[HSE06 hybrid DFT] Ag2HgGeTe2Se2 [#5]: calculated minimum direct band gap = 0.58 eV, calculated SOC-corrected band gap = 0.43 eV, calculated lowest direct energy gap with spin–orbit effects = 0.43 eV
[r2SCAN meta-GGA] FePt [#141]: interband ε2 at 3 eV = 19, interband ε2 at 5 eV = 6.3
[r2SCAN meta-GGA] Ni2GeTe [#59]: Fermi-level DOS projected onto Ni 3d orbitals (per eV per Ni atom) = 0.52, Fermi-level DOS projected onto Ge 4s orbitals (per eV per Ge atom) = 0.077, Fermi-level DOS projected onto Ge 4p orbitals (per eV per Ge atom) = 0.31, Fermi-level DOS projected onto Te 5s orbitals (per eV per Te atom) = 0.043, Fermi-level DOS projected onto Te 5p orbitals (per eV per Te atom) = 0.35
[r2SCAN meta-GGA] Ca3Ni6SiB2 [#166]: electronic density of states at the Fermi level N(EF) = 0.39 per eV per atom
[r2SCAN meta-GGA] Ni5RhGe2 [#55]: rhodium site moment = 0.12 Bohr magnetons
[r2SCAN meta-GGA] Ba2InGa4Al3 [#115]: elastic tensor component C11 = 89.7 GPa, elastic tensor component C12 = 32.7 GPa, elastic tensor component C13 = 33.1 GPa, elastic tensor component C33 = 105 GPa, elastic tensor component C44 = 39.9 GPa, elastic tensor component C66 = 37.8 GPa
[r2SCAN+rVV10] Cs2Sn3Sb2S10 [P21/c]: ⟨q_Bader⟩(Cs) = 0.83 e, ⟨q_Bader⟩(Sn) = 1.65 e, ⟨q_Bader⟩(Sb) = 1.24 e, ⟨q_Bader⟩(S) = -0.91 e
[r2SCAN meta-GGA] La2AgZn [#225]: interband ε2 at 3 eV = 6.9, interband ε2 at 5 eV = 7.8
[r2SCAN meta-GGA] Ta5Ga2Sb [Fmmm]: DOS at the Fermi level (SOC included) = 0.45 per eV per atom
[r2SCAN meta-GGA] Pd8PtAu3 [#2]: volume magnetization μ0M = 0.14 T, Fermi-level spin polarization = -41 %
[r2SCAN meta-GGA] BaNb(BO3)2 [#148]: hydrostatic pressure coefficient of the energy gap = -9.9 meV/GPa, calculated band-gap deformation potential dE_g/d ln V = 0.81 eV, calculated volume deformation potential of the minimum direct band gap = 0.26 eV, log-log slope of magnetic moment versus volume = 0.27, K = 81.3 GPa
[r2SCAN+U] Ba2MnSi2O7 [#113]: net spin moment = 0.00 μB/atom